Computed values

compound  case  theory  remark  ⁷¹Ga C_Q [MHz]  η (EFG)
InGaZnO4 in a low-density amorphous state at 5.24 g/cm³  Ga atom (bonded to 4 O; 2.43 Å from the defect) at interstitial H (charge -1; as a hydroxyl; nearest metals Ga at 2.4 Å, Zn at 2.5 Å, Zn at 2.5 Å, In at 2.6 Å and In at 3.1 Å)  r2SCAN  such values missed their lab check; a learned potential made the glass; metals trap two of the electrons, and in HSE06 such forms are almost never as stable as charge +1; includes a lasting rearrangement of the glass  17.8  0.06